[DFT-PBEsol] Ga3Al2AsSb4 (Cm): lowest optical phonon at the zone centre (negative if imaginary) = 48.23 cm⁻¹
[DFT-PBE] In2PSb (R-3m): lowest optical phonon at the zone centre (negative if imaginary) = 69.42 cm⁻¹